Calculated properties

Co5Pt4H in I-4m2, double counting: fixed, kelvin: 600 / PBEsol+DMFT at 600 K with a fixed double counting / magnetic-ion character at the poorer band edge in DMFT, set to 0 if gapless or if a wide band determines the gap: 0.0 % / mean long-time local moment on cobalt in dynamical mean-field theory: 1.2 μB
Ca2MnO3 in No. 164, u: 6.5, double counting: following, kelvin: 600 / PBEsol+DMFT at 600 K with U = 6.5 eV / magnetic-ion character at the poorer band edge in DMFT, set to 0 if gapless or if a wide band determines the gap: 16 %
MnHAsO3 in No. 4, double counting: following, kelvin: 600 / PBEsol+DMFT at 600 K / magnetic-ion character at the poorer band edge in DMFT, set to 0 if gapless or if a wide band determines the gap: 6 % / mean long-time local moment on manganese in dynamical mean-field theory: 4.8 μB
SrCo2AsN in No. 63, double counting: fixed, kelvin: 600 / PBEsol+DMFT at 600 K with a fixed double counting / magnetic-ion character at the poorer band edge in DMFT, set to 0 if gapless or if a wide band determines the gap: 0.0 %